First-principles data

Mg3InSn2 (Cmmm) by r2SCAN => reflectance dip wavelength 730 nm, dip reflectivity R_dip 61 %